First-principles data

compound & symmetry & case & method & remark & result \\
\hline
Cs2NaIrCl6 & Fm-3m & +1.6% uniaxial strain along [110] & DFT-PBEsol & - & calculated E$_g$ (direct) 1.441 eV \\
V$_8$SiGe$_3$ & P422 & - & DFT-PBEsol & - & average volume per atom 13 A^3/atom \\
SrAl$_2$C$_2$ & P$\bar{3}$m1 & - & DFT-PBEsol & - & Debye temperature from elastic wave velocities 702.6 K \\
Hg2SeTe & R3m & - & DFT-r2SCAN & - & frequency of the lowest Γ-point optical mode (negative values denote imaginary frequencies) 16.34 cm-1 \\
Sn5SiGe2 & Cm & - & DFT-PBEsol & - & Si$_3$Ge–Sn$_3$Ge mixing energy (C2/m endmembers as reference) 25.61 meV atom⁻¹ \\
Zr$_4$InSiN$_2$ & P$\bar{6}$m2 & - & WC & - & average volume per atom 16 A^3/atom \\
CaCrMnP$_2$ & I$\bar{4}$m2 & +1.5% (100) biaxial strain & vdW-DF2 & - & magnetization M 0.6 μB/atom \\
LiTaRuGe & F$\bar{4}$3m & - & DFT-PBEsol & - & frequency of the lowest Γ-point optical mode (negative values denote imaginary frequencies) 175.4 cm-1; mean electronic dielectric constant ε$_∞$ 21.62; Tr(κ$_L$)/3 at 300 K 21.83 W/m·K; lattice thermal conductivity (κ$_{xx}$ + κ$_{yy}$ + κ$_{zz}$)/3 at 300 K with one isotope per element 24.07 W/m·K; direction-averaged n(0) 4.650; optical anisotropy Δn (n$_e$ − n$_o$) 0.000 \\
CsLiZnO$_2$ & I$\bar{4}$m2 & - & SCAN & - & calculated E$_g$ (direct) 3.090 eV \\
CuSn$_2$Sb & R$\bar{3}$m & - & DFT-r2SCAN & - & calculated band gap 0.0 eV \\
HgZn$_7$S$_6$Te$_2$ & P3m1 & +3% biaxial strain parallel to (0001), zero out-of-plane strain & GW (G0W0 from r2SCAN) & - & calculated E$_g$ (direct) 1.167 eV \\
Nb$_2$Cu$_3$Ag & P$\bar{6}$m2 & - & BLYP & doubtful: it includes the strain energy of another functional's geometry & NbCu$_2$–NbAg$_2$ mixing energy (P6/mmm endmembers as reference) 39.13 meV atom⁻¹ \\
RbNa$_2$AgO$_2$ & Pnnm & using the RbNa$_2$AuO$_2$ cell parameters & DFT-r2SCAN & - & calculated band gap 2.3 eV \\
Ca$_3$YAu$_4$Li$_4$ & Cm & - & PET-MAD-S 1.6 (machine-learned potential) & - & S-wave velocity of the polycrystalline material 1.444 km/s; Debye temperature from elastic wave velocities 173.2 K \\
In$_2$S$_3$ (indium sulfide) & R$\bar{3}$ & - & DFT-PBEsol & - & frequency of the lowest Γ-point optical mode (negative values denote imaginary frequencies) 59.63 cm-1 \\
Ba$_2$WO$_5$ & Pnma & under uniaxial strain of +3.6% in the [100] direction, other dimensions fixed & DFT-r2SCAN & - & mean nearest-neighbour (NN) spacing 2.098 Å; minimum first-shell distance around W 1.831 Å; distance from W to its farthest first-shell neighbor 2.112 Å \\